At the LAK level, Bi_Sn in NiAs-type PtSn (No. 194) (1 out of 16) shows an electronic density of states near the Fermi level (within about 0.4 eV) of 0.355 states/eV per atom.